Simulation summary

According to transition-state theory on ωB97M-V//r2SCAN+rVV10 with a CCSD(T) cluster correction, the ligand transfer F* + SiBr(CH3)3 → Br* + SiF(CH3)3, which hands Br to a top Si atom (originally bonded to 3 O and 1 F) on α-cristobalite SiO2(101) slab with a surface concentration of 4.9 F atoms per nm² (1.63 nm² surface cell) (remark: r2SCAN+rVV10 missed its lab check on barriers) has a log10 of the rate in s⁻¹ at which a free site reacts over the barrier with the gas at 1 Torr, 150 °C of -19.6, a log10 of the rate in s⁻¹ at which a free site reacts over the barrier with the gas at 1 Torr, 250 °C of -15.7, a log10 of the rate in s⁻¹ at which a free site reacts over the barrier with the gas at 1 Torr, 350 °C of -13.1, a log10 of the rate constant (s⁻¹) from the adsorbed state at 150 °C of -12.6, a log10 of the rate constant (s⁻¹) from the adsorbed state at 250 °C of -7.9 and a log10 of the rate constant (s⁻¹) from the adsorbed state at 350 °C of -4.7.